Computed values

formula; symmetry; system; theory; result
Mo3C2; C2/m; -; HISS+SOC; density of states within about 0.2 eV of the Fermi level 0.418 states/eV per atom
In₄GaAsSb₄; R3m, No. 160; at p = 1.5 GPa; r2SCAN; density of states within about 0.2 eV of the Fermi level 0.032 states/eV per atom
ZrNbTa₂Ge₂; P4mm, No. 99; -; HSEsol; "density of states within about 0.2 eV of the Fermi level 0.312 states/eV per atom; elastic constant C11 217.2 GPa; elastic constant C12 246.2 GPa; elastic constant C13 94.32 GPa; elastic constant C33 387.7 GPa; elastic constant C44 49.96 GPa"
NdNi₄In; F4̄3m, No. 216; -; LDA+U; "density of states within about 0.2 eV of the Fermi level 0.599 states/eV per atom; spin polarisation near the Fermi level 4.15 %; largest spin moment on one atom 2.886 μB"